DFT results

compound  symmetry  case  functional  terbium heat of solution [eV]  enthalpy of dissolution per Tb atom at saturation [eV]  V(cell with one Tb solute) − V(pristine cell) [Å3]
orthorhombic TaNb2W2  Cmcm, #63  dilute limit of Tb doping  r2SCAN meta-GGA  2.08  2.08  8.6